Simulation summary

Crystal & System & Method & Energy relative to the P63mc (form 1) structure [meV/atom] \\
\hline
4H-zinc selenide & initial symmetry P63mc, configuration 2 & SevenNet-l3i5 (machine-learned potential) & 2.80 \\